Calculated properties

SevenNet-l3i5 (machine-learned potential) run on c-boron nitride, shear strain of +0.75% between the [110] and [001] directions finished: energy relative to the unstrained cell = 0.361 meV/atom, shear stress = 2.614 GPa
PBEsol run on Cs2TiIBr4Cl in I4mm (remark: doubtful) finished: mean electronic relative permittivity = 4.318, long-wavelength refractive index (mean over directions) = 2.078